Calculated properties

surface reaction CHCC(a) → CH(a) + C2(a) on (Sc,Si)-terminated ScSi(010) in the c < a < b axis convention by RPBE//rev-vdW-DF2 -> energy barrier for the surface reaction from the adsorbed initial state 1.49 eV
surface reaction Al(CH3)I* → AlI* + CH3* on θ-phase CuAl2(101) (Al/Cu termination) by rev-vdW-DF2 (remark: this method missed its lab check) -> energy barrier for the surface reaction from the adsorbed initial state 0.72 eV
reaction AlH3(N(CH3)3)* → AlH2(N(CH3)3)* + H* on Al-terminated Al3Ta(110) precovered with 3.6 N(CH3)2 per nm², 1.4 nm² surface supercell by optB88-vdW//rev-vdW-DF2 (remark: the same calculation in rev-vdW-DF2 missed its lab check on clean surfaces' barriers; an adsorbed state may be short-lived; the layer rearranges into a higher form than its reference, and a lower one may exist; only an estimate, as no saddle converged) -> energy barrier for the surface reaction from the adsorbed initial state 0.03 eV
the reaction CHC(C)N* → CHCC* + N* on Co/Si-terminated CoSi2(110) by r2SCAN+rVV10//rev-vdW-DF2 (remark: the same calculation in rev-vdW-DF2 missed its lab check) -> energy barrier for the surface reaction from the adsorbed initial state 1.36 eV